Computed values

We ran r2SCAN+rVV10//rev-vdW-DF2 on the reaction Zr(CH3)* → Zr* + CH3* on Al-terminated D023-ZrAl3(110) (remark: this method puts whole depositions too far uphill) and found that its energy change of the surface reaction, each species adsorbed on its own is 0.41 eV.
We ran optB88-vdW//rev-vdW-DF2 on the reaction MoH2Cp2* + O* → MoH2(cyclo[CCHCHCHCH])(Cp)* + OH* on Mo(111) (remark: this method puts whole depositions too far uphill; an adsorbate's ring lies on the surface, and has nearly left its metal) and found that its energy change of the surface reaction, each species adsorbed on its own is 0.22 eV.
We ran r2SCAN+rVV10//rev-vdW-DF2 on Ta(N(CH3)2)5(NH3)* → Ta(N(CH3)2)5(NH2)* + H* on the ε-TaN (10-11) surface terminated in N (remark: this method puts whole depositions too far uphill) and found that its energy change of the surface reaction, each species adsorbed on its own is -2.37 eV.
When CH3C(CH3)NCCH2* → CH3CCH3* + CH2CN* on the Al/Cu-terminated η2-CuAl(001) surface, indexed with b < c < a is calculated with r2SCAN+rVV10//rev-vdW-DF2 (remark: not checked against measurements), the energy change of the surface reaction, each species adsorbed on its own is -0.19 eV.
When the reaction Si-O + HBr → Si-Br + H-O of one molecule with one Si-O bond in fluorosilicate glass (SiOF) with 7% F (modelled as Si36F8O68) (at one 1.62 Å bond picked for a low transition state, with the attacked Si bonded to 1 F and 3 O, and the leaving O to 2 Si at an angle of 133° to the bond) is calculated with rev-vdW-DF2 on r2SCAN+rVV10 geometries (remark: the same calculation in r2SCAN+rVV10 missed its lab check on reaction energies; the glass is a bond-switching model), the product-state energy with the free molecule plus empty glass as the zero of energy (negative = more stable) is 0.20 eV.
We ran rev-vdW-DF2 on H transfer from adsorbed SiH2OH to the Mo/Si-terminated tetragonal MoSi2(110) surface to give SiHOH* and H* (remark: not checked against measurements) and found that its energy change of the surface reaction, each species adsorbed on its own is -0.15 eV.
We ran rev-vdW-DF2 on r2SCAN+rVV10 geometries on the reaction Zr-O + H2 → Zr-H + H-O of one molecule with one Zr-O bond in amorphous Zr2Al2O7 (at one 2.23 Å bond picked for a low transition state, with the attacked Zr bonded to 7 O, and the leaving O to 3 Zr at angles of 87° and 146° to the bond) (remark: the same calculation in r2SCAN+rVV10 missed its lab check on reaction energies; a learned potential made the glass; other bonds change too; the search is unsure in glasses with a metal) and found that its product-state energy with the free molecule plus empty glass as the zero of energy (negative = more stable) is 0.67 eV.
When the H-transfer step from adsorbed CH3CHCHCH2 to the Rh(100) surface, CH3CHCHCH2* → CH2CHCHCH2* + H* is calculated with optB88-vdW//rev-vdW-DF2 (remark: not checked against measurements), the energy change of the surface reaction, each species adsorbed on its own is -0.37 eV.
We ran ωB97M-V//r2SCAN+rVV10 on the ligand transfer F* + AlCl(CH3)2 → CH3* + AlFCl(CH3), which hands CH3 to the added Zn atom (originally bonded to 5 F) on ZnF2(110) with a single ZnF2 unit added (1.65 nm² surface cell) (remark: not checked against measurements; a surface atom is also pulled from its site) and found that its ΔE (separated reactants → separated products) is -0.65 eV, its reaction energy from the separated reactants to the adsorbed products, before desorption is -2.69 eV and its energy to desorb the gaseous product is 2.04 eV.
When the reaction Ta-N + NH3 → Ta-NH2 + H-N of one molecule with one Ta-N bond in Ta3N5 with an amorphous structure (one scissile bond of 1.97 Å selected for a low-lying transition state, with 5 N around the target Ta and 3 Ta around the leaving N, whose other bonds are at 100° and 135° to it) is calculated with r2SCAN+rVV10 (remark: this method missed its lab check on reaction energies; a learned potential made the glass; other bonds change too; the search is unsure in glasses with a metal; the attacked bond doesn't fully break), the product-state energy with the free molecule plus empty glass as the zero of energy (negative = more stable) is -0.26 eV.
We ran rev-vdW-DF2//r2SCAN+rVV10 on the reaction O-H* + O-Al(acac)2* → (O)2Al(acac)* + Hacac (later ligand exchange; following O-H* + Al(acac)3 → O-Al(acac)2* + Hacac; the grafted Al is bonded to one O of the surface) on a-SiO2 (4.1 OH/nm²) (1.45 nm² supercell) (remark: not checked against measurements; may be largely strain; one patch of a glass that a learned potential made) and found that its ΔE_rxn (to separated products) is 1.68 eV, its reaction energy excluding product desorption is 1.01 eV and its energy of desorption of the volatile reaction product is 0.67 eV.
When the reaction SiHCl3* → SiHCl2* + Cl* on Si-terminated NbSi2(10-12) precovered with 5.2 I per nm² (1.53 nm² cell) is calculated with rev-vdW-DF2 (remark: not checked against measurements; the surface itself rearranges), the energy change of the surface reaction, each species adsorbed on its own is -0.51 eV.